Calculations on LiHfSbS$_4$ in Imma with r²SCAN yield an effective hole mass along the crystallographic c axis of 0.25 m_0, a hole effective mass along the a axis of 0.47 m_0 and an effective mass of holes in the b direction of 0.64 m_0.
Calculations on CaV$_2$(PO$_4$)$_3$ in C2 with r2SCAN+U yield a hole effective mass along the a axis of 27 m_0.
With r²SCAN, we obtain for Sr(OH)F (strontium hydroxide fluoride) in Pmn2$_1$ a hole effective mass along the a axis of 5.8 m_0 and an effective hole mass along the crystallographic c axis of 23 m_0.
With r2SCAN+rVV10, we obtain for Ra(OH)Cl·2H$_2$O in P4/nmm a hole eff. mass (ab plane) of 4.4 m_0.
With r²SCAN, we obtain for RbTlPbF$_4$ in I4mm a hole eff. mass (ab plane) of 1.8 m_0.
Calculations on CsLaSiSe4 in P21 with r2SCAN+rVV10 yield an effective mass of holes in the b direction of 0.30 m_0, a m$_h$ at 2° to [100] of 5.9 m_0 and a hole effective mass at 2° from the normal to the ab plane of 22 m_0.
With r²SCAN, we obtain for K$_3$TeF$_7$ in Cm an effective mass of holes in the b direction of 5.4 m_0, a m$_h$ at 2° to [100] of 7.3 m_0 and a hole effective mass at 2° from the normal to the ab plane of 20 m_0.
Calculations on K$_2$CaCdSb$_2$ in P$\bar{4}$m2 with r2SCAN+rVV10 yield a hole eff. mass (ab plane) of 0.57 m_0.